Simulation summary

Compound  System  Theory  Remark  Order of magnitude, log10(k/s⁻¹), of the forward rate with zero-point vibrational energy correction at 125 °C  Order of magnitude, log10(k/s⁻¹), of the forward rate with zero-point vibrational energy correction at 400 °C
Ga DB (As_2O back-bonded) near Al2O3/In0.5Ga0.5As(001) with cation termination  0.5 Å into the In0.5Ga0.5As from interface 2, the lower cation-terminated (001) face of In0.5Ga0.5As against Al2O3, total charge 0, reaction: Ga-H → bare Ga + H in a nearby bond  HSE06 + transition-state theory with a kT/h prefactor  one path at one site in one model; the bonds that change differ from those named; not checked against measurements  -1.0  4.9
near-interface Si dangling bond with three Si back-bonds at SiO2/Si(001) in model 3  0.8 Å into the Si from interface 2, total charge +1, reaction: Si-H + H in a bond of the channel → bare Si + H2  r²SCAN + transition-state theory with a kT/h prefactor  one path at one site in one model; the H2 is bound to the site; the reactants have a lower arrangement; the same calculation in HSE06 missed its lab check  3.3  7.4